First-principles data

compound & space group & theory & density of states within about 0.4 eV of the Fermi level [states/eV per atom] \\
\hline
IrNiGe2Si2 & R-3m & DFT-PBEsol & 0.320 \\